Calculated properties

Compound, Case, Method, Remark, ¹⁷O isotropic hyperfine coupling constant [MHz], ¹⁷O hyperfine principal value (smallest in magnitude) [MHz], ¹⁷O hyperfine coupling Ayy (intermediate-magnitude principal value) [MHz], Largest-magnitude ¹⁷O A-tensor principal component [MHz]
amorphous InGaZnO4 (a-InGaZnO4), "O atom (neighbours Ga at 1.84 Å (which has 4 O), Ga at 1.97 Å (5 O), In at 2.28 Å (5 O), In at 2.45 Å (6 O); 2.19 Å from the defect) at an O vacancy (charge +1; the missing O was bonded to 1 In, 1 Ga and 1 Zn; nearest metals In at 1.9 Å, Zn at 2.1 Å, Ga at 2.3 Å, In at 3.0 Å and In at 3.4 Å)", r²SCAN, not checked against measurements; a learned potential made the glass; it may ionize in a larger cell; this form is never the stable one in HSE06, -112, -99.0, -100, -137